First-principles data

Crystal; Symmetry; System; Functional; Ionization potential (IP) [eV]
Ga4AlSb5; I-4m2; (100) surface, 8.7 Å film; HSE; 4.98
gadolinium orthoniobate (GdNbO4); C2/c, #15; (1 1 0) surface, slab thickness = 9.6 Å; r²SCAN; 5.45